At the PET-OMAD-S (machine-learned potential) level, CdK4P2 (R-3m) shows a heat of formation of -0.34 eV/atom. At the optB88-vdW level, Y4HfZrN6 (C2/m) (remark: doubtful: it includes the strain energy of another functional's geometry) shows a heat of formation of -2.02 eV/atom. At the HSE06 level, SrCu2Si2 (I4/mmm) (remark: doubtful: it includes the strain energy of another functional's geometry) shows a heat of formation of -0.33 eV/atom. According to PBEsol, Nb2SrCa3O9 (P-3m1) has a heat of formation of -2.86 eV/atom. At the PBEsol level, LaY3Ag2 (P4/mmm) shows a heat of formation of -0.21 eV/atom. At the WC level, RbKSeS (P3m1) shows a heat of formation of -0.93 eV/atom. At the HSE06 level, Ga2CuIr2CoTi2 (P-4m2) shows a heat of formation of -0.76 eV/atom. At the MS1 level, Sn2CdMgSbAs3 (Cm) (remark: doubtful: it includes the strain energy of another functional's geometry) shows a heat of formation of -0.18 eV/atom. According to PBEsol, ZnHgMg2Te4 (Pmm2) has a heat of formation of -0.53 eV/atom. According to HSE06, Sn2BaGe2 (I4/mmm) has a heat of formation of -0.24 eV/atom. At the MACE-MPA-0 (machine-learned potential) level, Zn4CaO5 (C2/m) shows a heat of formation of -1.75 eV/atom. According to HSE06, La6As2SbBi3 (C2/m) has a heat of formation of -1.49 eV/atom. At the LDA level, WO3 (Pbcm) (remark: doubtful: it includes the strain energy of another functional's geometry) shows a heat of formation of -2.53 eV/atom. Experimentally, WO3 (yellow, P21/c) has a formation enthalpy of -840 kJ/mol (298 K). At the PBEsol level, Ti2Ta3 (I4/mmm) shows a heat of formation of 0.09 eV/atom. According to r2SCAN, CaMgCd2Se4 (P2/m) has a heat of formation of -1.24 eV/atom. According to PET-OMat-S (machine-learned potential), ZnCuTi4 (P4/mmm) has a heat of formation of -0.15 eV/atom. At the SevenNet-l3i5 (machine-learned potential) level, Mg3CdZn2O6 (P3m1) shows a heat of formation of -1.94 eV/atom. At the SOGGA level, Hg3NI3 (Pm) shows a heat of formation of -0.01 eV/atom. At the HSE06 level, Ga4InCuO8 (F-43m) (remark: doubtful: it includes the strain energy of another functional's geometry) shows a heat of formation of -1.71 eV/atom. At the MS0 level, Li3As (Fm-3m) shows a heat of formation of -0.75 eV/atom. When Li3As (P63/mmc) is measured, the formation enthalpy is -340 kJ/mol, or -0.881 eV/atom. According to r2SCAN, Hf3N4 (R-3m) has a heat of formation of -1.90 eV/atom. At the MACE-MPA-0 (machine-learned potential) level, Sr2P (I41/amd) shows a heat of formation of -0.85 eV/atom. According to LDA, SnGe5 (Imm2) has a heat of formation of 0.03 eV/atom. At the HSE06 level, Ti8Mo2CoNi (I4/mmm) (remark: doubtful: it includes the strain energy of another functional's geometry) shows a heat of formation of -0.02 eV/atom. According to RPA@r²SCAN, Sn4NiCu (R-3m) has a heat of formation of -0.07 eV/atom. According to PBEsol, KTlSeS (Ima2) has a heat of formation of -0.64 eV/atom. At the AM05 level, Ti2WHfC4 (R3m) (remark: doubtful: it includes the strain energy of another functional's geometry) shows a heat of formation of -0.68 eV/atom. According to r²SCAN+rVV10, SnZrS3Se (P3m1) has a heat of formation of -1.19 eV/atom. At the LDA level, Mo3TiS5Te3 (P3m1) (remark: doubtful: it includes the strain energy of another functional's geometry) shows a heat of formation of -0.82 eV/atom. According to MACE-MPA-0 (machine-learned potential), La2OCl (R-3m) has a heat of formation of -2.30 eV/atom. According to MS-PBEl, Ga3InNAs3 (Pm) has a heat of formation of -0.14 eV/atom. At the PET-OMAD-S (machine-learned potential) level, InAgPdPt (Pmmm) shows a heat of formation of -0.35 eV/atom.